Simulation summary

## Ag5HgVO6 [P-31c, No. 163]
PBE+U results
magnetic moment per atom: 0.00 μ_B/atom